First-principles data

| compound | symmetry | functional | result |
|---|---|---|---|
| IrNiRhV | No. 47 | r²SCAN | absorptive part of the interband relative permittivity at 3 eV 27; absorptive part of the interband relative permittivity at 5 eV 7.0 |
| LaInBi3 | P21/m | r2SCAN+rVV10 | absorptive part of the interband relative permittivity at 0.5 eV 70; absorptive part of the interband relative permittivity at 0.75 eV 47; absorptive part of the interband relative permittivity at 1 eV 50; absorptive part of the interband relative permittivity at 1.25 eV 40; absorptive part of the interband relative permittivity at 1.5 eV 34; absorptive part of the interband relative permittivity at 2 eV 28 |